Calculated properties

Within r²SCAN+rVV10, a Pbcn Hf0.5Zr0.5O2 (010) slab in vacuum (5 cation layers) (indices defined for lattice constants 4.9, 5.7, 5.2 Å, hafnium and zirconium occupying alternate planes, nothing adsorbed) (remark: not checked against measurements) is found to have an out-of-plane distance between metal-ion layers 1 and 2, numbered from the termination with the higher vacuum level of 2.796 Å, an out-of-plane distance between metal-ion layers 2 and 3, numbered from the termination with the higher vacuum level of 2.832 Å, an out-of-plane distance between metal-ion layers 3 and 4, numbered from the termination with the higher vacuum level of 2.832 Å and an out-of-plane distance between metal-ion layers 4 and 5, numbered from the termination with the higher vacuum level of 2.773 Å. Within r²SCAN+rVV10, an isolated slab with 5 metal-atom layers built from bulk P21/c ZrO2 in the (111) orientation (in-plane lattice constants optimized, areas taken before relaxation, unpassivated) (remark: not checked against measurements) is found to have a cation layer 1–2 spacing (surface layer = 1, avg. of both sides) of 2.859 Å and a cation layer 2–3 spacing (surface layer = 1, avg. of both sides) of 2.881 Å. Within r²SCAN+rVV10, a freestanding HfO2 membrane with (111) faces and 5 cation layers, derived from the polar oIII polymorph (Pca2_1) (polar c axis, 1×2 supercell, 1 F⁻ adsorbed on the positive surface and as many O replaced by F on the negative surface per 90 Å² cell) (remark: not checked against measurements) is found to have an out-of-plane distance between metal-ion layers 1 and 2, numbered from the positively poled face of 2.946 Å, an out-of-plane distance between metal-ion layers 2 and 3, numbered from the positively poled face of 2.944 Å, an out-of-plane distance between metal-ion layers 3 and 4, numbered from the positively poled face of 2.948 Å and an out-of-plane distance between metal-ion layers 4 and 5, numbered from the positively poled face of 2.933 Å.